First-principles data

HSE06 gives the point defect Gd_C in diamond (C) (remark: not converged with the cell's size; not checked against measurements) a ZPL energy for electron capture by the 0 charge state of 3.01 eV, a structural relaxation energy after a defect of charge 0 captures an electron of 0.38 eV, a mean phonon energy of the q → q − 1 electron-capture transition with q = 0 of 68 meV, a classical electron capture barrier ΔEb (initial charge 0) of 4.61 eV, an emission maximum assuming radiative electron capture by a center of charge 0 of 2.64 eV and a 300 K emission peak width (FWHM) for capture of a CBM electron by the 0 charge state of 0.41 eV.
HSE06-D3(BJ)//r2SCAN+rVV10 gives the reaction [C3H8Si]H* + RuO4 → [C3H8Si]ORuO2(OH)* at a full inhibitor layer of (dimethylamino)trimethylsilane (bound by SiMe3(NMe2) + H* → SiC3H9* + C2H7N; 2.8 per nm²) on amorphous SiO2 film surface with an areal OH density of 4.1/nm² (1.45 nm² surface unit cell) (remark: not checked against measurements; an unconfirmed saddle; one patch of a glass that a learned potential made; the slab has a lower form) an apparent barrier (transition state vs. separated reactants) of 0.73 eV and a reaction barrier from the adsorbed state of 1.13 eV.
HSE06 gives the point defect Na_i in α-SnO (μi = μi(pure element) for every species) (remark: an unsure finite-size correction; a lower state may be missing; not checked against measurements) a ΔHf (EF = E_VBM + Eg/2) of 1.29 eV, a thermodynamically stable charge state at EF = E_VBM + Eg/2 of 1 e and a defect formation energy ΔHD,q (q = +1, EF = EV) of 1.12 eV.
r²SCAN gives an In atom (bonded to 5 O; to 6 O without the defect; 2.83 Å from the defect) at interstitial H (charge +1; as a hydroxyl; nearest metals Ga at 2.3 Å, Zn at 2.4 Å, Zn at 2.6 Å, In at 2.8 Å and In at 2.8 Å) in glassy InGaZnO4 (remark: not checked against measurements; a learned potential made the glass; includes a lasting rearrangement of the glass; without the cell's charged background, about 0.2 eV higher per unit of positive charge; with the core hole its sign may differ) an In 1s binding energy shift without final-state effects, relative to the In average in the defect-free film of 0.07 eV and an In 1s BE shift (initial state only, same atom, defective minus pristine) of 0.29 eV.
r2SCAN with HSE06 band edges gives the point defect La_C in 3C-SiC (space group F-43m, #216) (remark: less sure for a partly filled d or f shell; an unsure finite-size correction; this method missed its lab check) an E(+4/+3) - E_VBM of 0.46 eV, an E_CBM - E(+4/+3) of 1.77 eV, an E(+3/+2) - E_VBM of 1.01 eV and an E_CBM - E(+3/+2) of 1.21 eV.
r2SCAN+rVV10 predicts that lone niobium atom on a free-standing one-layer 1H-MoS2 membrane with a top-side S vacancy dimer (at the top of the penetration barrier) has a ΔE_def(sheet) of 2.38 eV.
transition-state theory with Eckart tunneling on ωB97M-V//ωB97X-D3(BJ) predicts that the gas-phase ligand-exchange reaction BBr3 + BH3 → BHBr2 + BH2Br (remark: not checked against measurements; overstated, as the saddle lies below the reactants) has a common logarithm of the high-pressure limiting rate coefficient in cm³ molecule⁻¹ s⁻¹ at 100 °C of -11.7, a common logarithm of the high-pressure limiting rate coefficient in cm³ molecule⁻¹ s⁻¹ at 200 °C of -11.9, a common logarithm of the high-pressure limiting rate coefficient in cm³ molecule⁻¹ s⁻¹ at 300 °C of -12.0 and a common logarithm of the high-pressure limiting rate coefficient in cm³ molecule⁻¹ s⁻¹ at 400 °C of -12.0.
PBE0-D3(BJ)//ωB97X-D3(BJ) predicts that the gas-phase dissociative electron attachment e⁻ + Mo(NtBu)2(OH)2 → Mo(NtBu)2(OH) + OH⁻ (remark: not checked against measurements) has a reaction threshold energy from thermochemistry at 0 K of 2.72 eV.
ωB97M-V//PBE0-D3(BJ) predicts that the gas-phase reaction CH3CH(CH3)NCCHNC(CH3)CH3 → CH3C(CH3)NCHCN + CH3CHCH3 (remark: not checked against measurements) has a molar reaction enthalpy at 298 K of 185.4 kJ mol⁻¹.
RPBE//r2SCAN+rVV10 gives the reaction 1/2 Cl2(g) → Cl(surface) on Mo(110), with half a layer of O in threefold hollows (2×1), after adsorbing 14.3 Cl per nm² (1.12 nm² cell) (remark: r2SCAN+rVV10 missed its lab check; a rebuilt layer, which a real surface needn't reach) an integral reaction energy at this coverage, averaged from zero coverage of -1.12 eV and an average reaction energy from 10.7 per nm² to this coverage of -0.93 eV.
ωB97M-V/SMD//B3LYP-D4 with 12 explicit outer waters predicts that [Hg(H2O)6]²⁺ + C3H3N2⁻ = [Hg(C3H4N2)(OH)(H2O)2]⁺ + 3 H2O (aqueous) (ligand, in any protonation state: pyrazole) (remark: this method missed its lab check; the method's mean absolute error on like measurements is 1.8 log units; a structure keeps a stray imaginary mode) has a log10 of the stability constant at 25 °C of 13.8 and a standard reaction free energy ΔG° at 25 °C of -78.7 kJ mol⁻¹.
r2SCAN+rVV10 predicts that the reaction [C5H4N]* + Ru(chd)(CO)3 → [C5H4N]Ru(chd)(CO)2* + CO (Ru(chd)(CO)3 = tricarbonyl(1,3-cyclohexadiene)ruthenium) at a full inhibitor layer of pyridine (bound by pyridine → C5H4N* + ½ H2; 4.5 per nm²), less one molecule per cell, on clean (100)-oriented TiN surface (1.78 nm² surface unit cell) (remark: not checked against measurements; a spectator ligand has slipped on or left its metal; other bonds change too) has an E(adsorbed products) − E(separated reactants) of 0.76 eV and a reaction energy from the separated reactants to the separated products of 0.91 eV.
rev-vdW-DF2 gives CH3N(CH)CH* → CH3NCH* + CH* on Ir(111) (remark: not checked against measurements) a reaction energy at infinite separation of the adsorbed species of -0.58 eV.
HSE06 gives missing In atom with H added, near the boundary of amorphous HfO2 on amorphous In2O3 (a-In2O3 side of interface 1, d = 3.0 Å) (remark: one site in one model; a metastable level; the glass itself may hold the carrier; includes a wider rearrangement of the stack; its depth differs with its charge; this method missed its lab check) an ε(+2/+1) − E_VBM, a-In2O3 of 1.54 eV.
RPBE//rev-vdW-DF2 gives RhI_ad → Rh_ad + I_ad on RhSi(011) (MnP-type, Si-terminated, axes b < a < c) (remark: this method puts whole depositions too far uphill) a reaction energy at infinite separation of the adsorbed species of 0.61 eV.
DD-PBE0 on HSE06 geometries gives interstitial Co in monoclinic HfO2 (space group P21/c) (charge +1, spin 1, about Ci symmetry, nucleus: Hf with 7 O at 2.04 to 2.24 Å, 3.79 Å from the atom with the most spin, mean of 2 alike) a N↑ − N↓ in the atom's Voronoi cell of 0.002 electrons.
LDA gives multilayer MoS2 with 5 layers in AbA-BaB-AbA-BaB-AbA registry (stacking written from the bottom layer up, anion sites capitalized) (remark: not checked against measurements) a V_2 − V_1 (mean electrostatic potential at each layer's atoms, layers numbered from the bottom) of 12.9 mV, a V_3 − V_2 (mean electrostatic potential at each layer's atoms, layers numbered from the bottom) of -0.2 mV, a V_4 − V_3 (mean electrostatic potential at each layer's atoms, layers numbered from the bottom) of 0.2 mV and a V_5 − V_4 (mean electrostatic potential at each layer's atoms, layers numbered from the bottom) of -12.9 mV.
rev-vdW-DF2 gives (benzene)(1,3-cyclohexadiene)ruthenium adsorbed on bare W(110) (intact molecule, surface coverage 0.88 nm^-2) (remark: the same calculation in r2SCAN+rVV10 missed its lab check; partly dissociated, with a bond stretched by over 18%) an adsorption energy E_ads (negative = exothermic) of -3.29 eV.
r2SCAN+rVV10 gives a freestanding (210) film of orthorhombic TiO2 (brookite, space group Pbca) with a thickness of 6 cation layers (indices in the a, b, c = 9.2, 5.4, 5.1 Å setting, adsorbate-free) (remark: not checked against measurements) a mean d(M–O_2c) at the surface of 1.83 Å, an average Bader charge of surface O_2c of -1.03 e, a mean d(M–O_3c) at the surface of 1.95 Å and an average Bader charge of surface O_3c of -1.19 e.
LAK predicts that LuSi (space group Cmcm, #63) (remark: not checked against measurements) has a ballistic-limit conductance per cross-sectional area, current crossing the (001) plane of 0.765 ×10¹⁵ S/m², a ballistic-limit conductance per cross-sectional area, current crossing the (100) plane of 0.231 ×10¹⁵ S/m², a ballistic-limit conductance per cross-sectional area, current crossing the (010) plane of 0.304 ×10¹⁵ S/m², a ballistic-limit conductance per cross-sectional area, current crossing the (110) plane of 0.247 ×10¹⁵ S/m², a ballistic-limit conductance per cross-sectional area, current crossing the (101) plane of 0.590 ×10¹⁵ S/m² and a ballistic-limit conductance per cross-sectional area, current crossing the (011) plane of 0.723 ×10¹⁵ S/m².
PBEsol gives Pca2₁ ZrO2 with 6.25% Ge on the cation sites (lattice-matched to the polar phase's (111) plane under 0% biaxial strain, own minimum-energy orientation, cation disorder from a single Zr30Ge2O64 SQS) (remark: not checked against measurements) an energy difference from the polar Pca2_1 film, E − E_film(Pca2_1) of 0.0 meV per formula unit.
HSE06-D3(BJ)//r2SCAN+rVV10 predicts that the reaction O-H* + (O)2Zr(C5H5)(NMe2)* → (O)3Zr(C5H5)* + HNMe2 (later ligand exchange; following O-H* + ZrCp(NMe2)3 → O-Zr(C5H5)(NMe2)2* + HNMe2 and then O-H* + O-Zr(C5H5)(NMe2)2* → (O)2Zr(C5H5)(NMe2)* + HNMe2; the grafted Zr is bonded to three O of the surface) on hydroxylated monoclinic-phase ZrO2 (-111), bridging OH site density 4.5 per nm² (surface cell area 1.33 nm²) (remark: r2SCAN+rVV10 missed its lab check on barriers) has a barrier height of 1.12 eV, a reverse activation energy from the adsorbed products of 0.74 eV and an overall reaction barrier, maximum energy rise from any state to a subsequent state, including product desorption of 1.45 eV.
r²SCAN predicts that an O atom (bonded to 3 Ga; 3.92 Å from the defect) at interstitial H (charge +1; as a hydroxyl; nearest metals Ga at 2.3 Å, Zn at 2.5 Å, Zn at 2.9 Å, In at 3.0 Å and In at 3.1 Å) in amorphous InGaZnO_x (In/Ga/Zn molar ratio 2/2/1) (remark: not checked against measurements; a learned potential made the glass; without the cell's charged background, about 0.2 eV higher per unit of positive charge; with the core hole its sign may differ) has an O 1s binding energy shift without final-state effects, relative to the O average in the defect-free film of -0.02 eV and an O 1s BE shift (initial state only, same atom, defective minus pristine) of 0.24 eV.
B3LYP-D4/C-PCM predicts that the first transition state in the aqueous cleavage of the Si-O bond of Si(OH)2F-OH by H3PO4 (3 further explicit waters, etchant at 1 mol/L, associative path; at this point: Si-O forms) has an internuclear distance of the scissile Si–O bond to the leaving group of 1.645 Å, an abs(ν_imag) of 134 1/cm, a Si···O distance for the bond being formed of 2.213 Å and an angle between the forming bond and the leaving-group bond of 81 °.
r2SCAN + T-matrix and Boltzmann transport predicts that B incorporated on the Zn sublattice in wurtzite zinc monoxide (charge +1, no free-carrier scattering, 1e20 defects/cm³, averaged over directions) (remark: this method missed its lab check on dopants that give free carriers; the defect's scattering is probably a little low) has a κph at 300 K for a 20 nm phonon-boundary scattering length of 9.15 W/mK, a κph at 300 K for a 100 nm phonon-boundary scattering length of 16.7 W/mK and a κph at 300 K for a 1000 nm phonon-boundary scattering length of 26.4 W/mK.
HSE06 predicts that the H_i–H_i complex in β-Si3N4 (space group P63/m, #176) (most stable configuration of each charge state) (remark: not checked against measurements) has an algebraically smallest eigenvalue of Pij, the elastic dipole tensor, in the 0 charge state (positive if the crystal expands) of -0.7 eV, an intermediate principal elastic dipole component, charge 0 (sign convention: positive = expansive) of 2.8 eV and a maximum eigenvalue of the elastic dipole tensor Pij for q = 0 (positive = expansive) of 2.8 eV.
harmonic transition-state theory on rev-vdW-DF2 predicts that the elementary step CH3CH(CH3)OH* + * → CH3CH(CH2)OH* + H* on Cu(111) (remark: this method missed its lab check on barriers) has a log10(k1/s⁻¹), forward step, T = 200 °C of -2.1, a log10(k1/s⁻¹), forward step, T = 300 °C of 0.4, a log10(k1/s⁻¹), forward step, T = 400 °C of 2.1, a log10 of the reverse reaction rate per site in s⁻¹ at unit coverages and 300 °C of 7.4 and a log₁₀ of the surface reaction probability per collision from the gas phase at 300 °C of -11.5.
r2SCAN-D4/SMD//B3LYP-D4 predicts that the breaking of the silicon-silicon bond in Si(OH)3-SiH3 (a molecular model of silicon) by HCl under aqueous conditions (3 additional explicit water molecules, 1 M preassociated etchant, direct pathway without adduct formation) (remark: this method missed its lab check) has a reactant-complex free energy at 25 °C, referenced to the free reactants of 12.0 kJ mol⁻¹, a free-energy barrier from the separated reactants for Si–Cl bond formation and Si–Si bond cleavage with 2 hydrogen transfers at 25 °C of 125.2 kJ mol⁻¹ and a ΔGPC relative to isolated reactants (T = 25 °C) of -60.6 kJ mol⁻¹.
rev-vdW-DF2 predicts that Ta(HCl)(NH2)Cl adsorbed on N-terminated ε-TaN(10-11) (remark: some starts fell apart, so it may be short-lived) has a shortest Ta-N distance (adsorbate Ta, surface N) of 1.97 Å, a d_min(Ta_ads-Ta_surf) of 2.81 Å, a shortest N-Ta distance (adsorbate N, surface Ta) of 2.15 Å, a maximum Ta-Cl bond length within the adsorbate of 2.87 Å, a Cl-H bond length of the adsorbed species of 1.31 Å and a Ta-N bond length of the adsorbed species of 2.18 Å.
rev-vdW-DF2 predicts that the reaction SiN* → N* + Si* on Si-terminated NiSi2(111) (remark: the surface itself rearranges) has a stretched N-Si bond length in the TS geometry (bond breaking) of 2.36 Å, a magnitude of the imaginary vibrational wavenumber at the saddle point, slab kept rigid of 127 1/cm, a net atomic Bader charges summed over the adsorbate in the transition state of -1.51 e and a ZPE correction to the forward barrier of -0.02 eV.
HSE06 predicts that the Ga_Si–Al_Si complex in Si (charge -1, spin 1/2, about C3v symmetry, nucleus: Si with 4 Si at 2.35 to 2.36 Å, 6.09 Å from the atom with the most spin, mean of 3 alike) has a N↑ − N↓ in the atom's Voronoi cell of 0.024 electrons, a spin-up minus spin-down s occupation in the atom's PAW sphere of 0.002 electrons, a p contribution to the site's PAW-sphere spin magnetisation of 0.010 electrons and an integrated d spin density inside the atomic PAW sphere of 0.001 electrons.
DD-PBE0 on HSE06 geometries gives the point defect V_Ge in rutile GeO2 (space group P42/mnm, #136) (charge -3, spin 1/2, about C1 symmetry, nucleus: O with 2 Ge at 1.91 to 1.92 Å, with the most spin) an isotropic part of the ¹⁷O hyperfine tensor of -50.9 MHz, a ¹⁷O dipolar hyperfine coupling T (A∥ = a_iso + 2T) of -133 MHz, a ¹⁷O quadrupolar coupling constant CQ of -13.5 MHz and a N↑ − N↓ in the atom's Voronoi cell of 0.893 electrons.